AlBN2 (space group R3m), +2% biaxial strain in the (0001) plane by PET-OMat-S (machine-learned potential) => volume 8.6 Å³/atom
Ga2NP (space group P3m1) by PBE => volume 16.1 Å³/atom